Q: What does r²SCAN+rVV10 give for the reaction O-H* + MoO2Cl2 → O-MoO2Cl* + HCl at a full inhibitor layer of butyl(dimethylamino)dimethylsilane (bound by SiMe2(nBu)(NMe2) + H* → SiC6H15* + C2H7N; 2.1 per nm²), less one molecule per cell, on amorphous SiO₂ surface bearing 4.1 OH groups per nm² (1.45 nm² supercell) (remark: one patch of a glass that a learned potential made; the slab has a lower form)?
A: The Bader charge of the reacting O atom at the transition state is -1.42 e, the Bader charge of the reacting H atom at the transition state is 0.49 e, the Bader charge of the reacting Mo atom at the transition state is 2.56 e and the Bader charge of the reacting Cl atom at the transition state is -0.50 e.